{"formula": "methylated a-SiO2 representing SiOCH, with surface densities of 2.8 nm⁻² for Si-CH3 and 1.4 nm⁻² for OH", "case": "(tert-butylimido)tris(dimethylamido)tantalum adsorbed on a full inhibitor layer of (dimethylamino)trimethylsilane (bound by SiMe3(NMe2) + H* → SiC3H9* + C2H7N; 0.7 per nm²), 1.45 nm² slab cell, gas phase at 10 Pa", "xc": "transition-state theory on HSE06-D3(BJ)//r2SCAN+rVV10", "remark": "not checked against measurements; one patch of a glass that a learned potential made; the slab may have a lower form; with estimated vibrations", "log10(θ) at adsorption-desorption equilibrium for the intact molecule, 250 °C, reactions ignored": -6.3}